DFT results

Q: What does r²SCAN+rVV10 give for trigonal HfMoN$_2$ [No. 164] (remark: doubtful)?
A: The mean Fermi velocity is 3.571 10⁵ m/s.

Q: What does GGA-PBEsol give for orthorhombic FeCoPtNi [No. 47] (uniaxial strain ε = +0.8% along [001]) (remark: doubtful)?
A: The mean Fermi velocity is 3.415 10⁵ m/s and the uniaxial stress, positive in tension is 1.879 GPa.

Q: What does RPBE give for trigonal PdAgCuIn [No. 156] (remark: doubtful)?
A: The mean Fermi velocity is 7.844 10⁵ m/s.

Q: What does GGA-PBEsol give for cubic NiPt [No. 221] (in the unit cell of NiHg) (remark: doubtful)?
A: The mean Fermi velocity is 2.313 10⁵ m/s.

Q: What does rSCAN give for hcp Ag [P63/mmc] (remark: doubtful)?
A: The mean Fermi velocity is 13.40 10⁵ m/s.

Q: What does DFT-LDA give for cubic MnNi$_3$ [No. 221] ((110) biaxial strain, ε = +1.6%)?
A: The mean Fermi velocity is 1.917 10⁵ m/s, the spin polarisation near the Fermi level is 18.37 %, the largest spin moment on one atom is 2.773 μB, the energy relative to the unstrained cell is 7.111 meV/atom and the mean in-plane stress, positive in tension is 6.875 GPa.
Experiment gives unstrained MnNi3 (Pm-3m) an ordered moment of 3.2 μB (for Mn, ordered alloy).

Q: What does WC give for cubic ReO3 [Pm-3m]?
A: The mean Fermi velocity is 8.763 10⁵ m/s.

Task: estimate the r²SCAN+D3(BJ)-ATM result for LiIn3 [Pm-3m] (remark: doubtful).
Answer: mean Fermi velocity 12.85 10⁵ m/s

Task: estimate the GGA-PBE result for rhombohedral PdAu [No. 166] (+3.6% (10$\bar{1}$0) biaxial strain, out-of-plane dimension fixed).
Answer: mean Fermi velocity 4.765 10⁵ m/s, energy relative to the unstrained cell 40.94 meV/atom and mean in-plane stress, positive in tension 9.887 GPa

Q: What does GGA-PBEsol give for hexagonal Ag$_3$Sb [No. 187] (remark: doubtful)?
A: The mean Fermi velocity is 9.806 10⁵ m/s.

Q: What does MS2 give for rock-salt SnSb [No. 225]?
A: The mean Fermi velocity is 13.66 10⁵ m/s, the shear modulus (Hill average) is 29.52 GPa, the Young's modulus (Hill average) is 76.58 GPa, the elastic constant C11 is 146.7 GPa, the elastic constant C12 is 20.99 GPa and the elastic constant C44 is 16.83 GPa.

Q: What does GGA-PBE give for rhombohedral HfZrCSe [No. 160] ((0001) biaxial strain, ε = +1.2%) (remark: doubtful)?
A: The mean Fermi velocity is 5.219 10⁵ m/s.